## OsW6NbTa2 (P4/mmm)
DFT (r2SCAN) results
shear modulus: 132 GPa
Young's modulus: 344 GPa

## Hf8O15F2 (C2/c)
hybrid DFT (HSE06) results
theoretical least direct gap: 5.82 eV

## CdCa16Ba7Br48 (P31m)
r2SCAN0 results
density: 3.49 g/cm³
energy above competing phases: 34 meV/atom

## PaNi5 (P6/mmm), (30-31) surface
DFT (r2SCAN) results
surface energy: 2.29 J/m²